Computed values

## (101) face of alpha-cristobalite SiO₂ carrying 4.9 hydroxyls per square nanometre as single silanols, C atom (in C2H5S; bonded to 2 H, C and S) of the adsorbed product of the step OH* + EtSH → SEt* + H2O, coverage 0.61 per nm²
HSE06 ΔSCF on r2SCAN+rVV10 geometries results
remark: its lab check passed, but had no case like this; the product may have lower forms
carbon 1s ionisation energy referred to the adsorbate-free surface's vacuum level after calibration against a single measured line: 291.30 eV